PBEsol on r2SCAN+rVV10 geometries predicts that a (001) SrO/BaO superlattice in the rock-salt structure (1/1 periodicity in cation planes, stress-free P4/mmm structure, pseudocubic frame with a ≤ b) (remark: not checked against measurements; its symmetry isn't settled) has a mean Z*aa(O) of -2.61 e, an average Z*bb(O) of -2.61 e and an average Born effective charge of O along the c axis of -2.60 e.

LAK on r2SCAN geometries gives an O atom (neighbours Ga at 1.80 Å (which has 3 O), Ga at 2.04 Å (5 O), Ga at 2.09 Å (5 O); 2.95 Å from the defect) at an O vacancy (charge +1; the missing O was bonded to 3 Ga and 1 Zn; nearest metals Ga at 1.6 Å, Ga at 1.9 Å, Zn at 2.6 Å, Ga at 2.8 Å and Ga at 3.6 Å) in amorphous Ga-Zn oxide (Ga:Zn = 5:1) (remark: a learned potential made the glass; this form is never the stable one in HSE06) a s-like net spin within the atom's PAW radius of 0.005 electrons and an α minus β p-electron population in the atom's PAW sphere of 0.110 electrons.

r²SCAN gives B on Ga's site next to F on N's site in wurtzite GaN (P63mc) (charge 0, C3v symmetry, local vibrational mode: the 4th highest of 5, 2-fold degenerate, in a phonon gap) (remark: its lab check passed, but had no case like this) a ν_harm of 462 cm-1 and a mode wavenumber in the harmonic approximation (defect B as B-10 rather than B-11) of 466 cm-1.

r2SCAN+rVV10 gives 1L-SnSe in the SnS-type phase (at +4% strain along the zigzag axis with the other axis held, in a form with no polar shift, on the polar form's lattice) (remark: not checked against measurements) a total-energy difference E − E(polar) of 91.22 meV per 4-atom cell.